Computed values

We ran MACE-MPA-0 (machine-learned potential) on Fe2AgAl3 (space group P4/mmm) and found that its bulk modulus B0 is 133 GPa. We ran r2SCAN+D3(BJ) on He (space group Fm3̄m) (at 4 GPa) and found that its bulk modulus B0 is 17 GPa. We ran SevenNet-0 (machine-learned potential) on La3CuTiS7 (space group P63) and found that its bulk modulus B0 is 52 GPa. We ran MACE-MPA-0 (machine-learned potential) on MgBaO₂ (space group P4/mmm) and found that its bulk modulus B0 is 89 GPa. When MgSc2O (space group R-3m) is calculated with r²SCAN, the bulk modulus B0 is 81 GPa. We ran GGA-PBEsol on Bi₅InBa₂ (space group I4mm) and found that its bulk modulus B0 is 37 GPa. When SnCsH (space group P2₁/m) is calculated with r²SCAN, the bulk modulus B0 is 12 GPa. When SnAlCuSe₄ (space group Imma) is calculated with PET-OMat-S (machine-learned potential), the bulk modulus B0 is 62 GPa. When CsCaBi (space group P4/nmm) (at 3 GPa) is calculated with SevenNet-l3i5 (machine-learned potential), the bulk modulus B0 is 27 GPa. When PtCuMnMg (space group F4̄3m) is calculated with r²SCAN (remark: not the ground state), the bulk modulus B0 is 119 GPa. We ran GGA-PBEsol on V₂ZrS (space group Cmcm) and found that its bulk modulus B0 is 184 GPa. When Cu2TlAlSe4 (space group I-42m) is calculated with SevenNet-0 (machine-learned potential), the bulk modulus B0 is 52 GPa.